Simulation summary

Calculations on a native carbon interstitial next to a native carbon interstitial (C_i–C_i) in 4H-SiC (P6_3mc) (4H polytype, charge 0, Cs symmetry, atom: the other of the defect's two C, with 2 C and 2 Si as neighbours) with r2SCAN yield an Einstein wavenumber ν̃_E in the stiffest direction with the remaining atoms held fixed of 1201 cm⁻¹, an Einstein-oscillator wavenumber ν̃_E for one atom vibrating along its second-stiffest axis in an otherwise rigid lattice of 1104 cm⁻¹ and a ν̃_E (softest axis, all other atoms fixed) of 491 cm⁻¹.

Calculations on a hydrogen interstitial defect next to a carbon-for-oxygen substitution (H_i–C_O) in hafnium oxide HfO2 (Pca2_1) (charge -1, at a 4-fold site of O, C1 symmetry, atom: the defect's C, with 1 H, 4 Hf and 3 O as neighbours) with r2SCAN yield an Einstein wavenumber ν̃_E in the stiffest direction with the remaining atoms held fixed of 1035 cm⁻¹, an Einstein-oscillator wavenumber ν̃_E for one atom vibrating along its second-stiffest axis in an otherwise rigid lattice of 724 cm⁻¹ and a ν̃_E (softest axis, all other atoms fixed) of 592 cm⁻¹.

With r2SCAN, we obtain for substitutional nitrogen next to substitutional gold (N_Si–Au_Si) in diamond cubic Si (Fd-3m) (charge +1, Cs symmetry, atom: the defect's N, with 3 Si as neighbours) an Einstein wavenumber ν̃_E in the stiffest direction with the remaining atoms held fixed of 580 cm⁻¹, an Einstein-oscillator wavenumber ν̃_E for one atom vibrating along its second-stiffest axis in an otherwise rigid lattice of 579 cm⁻¹ and a ν̃_E (softest axis, all other atoms fixed) of 327 cm⁻¹.

With r2SCAN, we obtain for N on O's site next to interstitial F in alpha-quartz SiO2 (P3221) (charge 0, C1 symmetry, atom: the defect's F, with 1 N, 7 O and 4 Si as neighbours) an Einstein wavenumber ν̃_E in the stiffest direction with the remaining atoms held fixed of 682 cm⁻¹, an Einstein-oscillator wavenumber ν̃_E for one atom vibrating along its second-stiffest axis in an otherwise rigid lattice of 243 cm⁻¹ and a ν̃_E (softest axis, all other atoms fixed) of 165 cm⁻¹.

Calculations on C on N's site next to interstitial O in β-Si3N4 (P63/m) (charge +2, C1 symmetry, atom: the defect's C, with 1 O, 1 N and 1 Si as neighbours) with r2SCAN yield an Einstein wavenumber ν̃_E in the stiffest direction with the remaining atoms held fixed of 1049 cm⁻¹, an Einstein-oscillator wavenumber ν̃_E for one atom vibrating along its second-stiffest axis in an otherwise rigid lattice of 865 cm⁻¹ and a ν̃_E (softest axis, all other atoms fixed) of 436 cm⁻¹.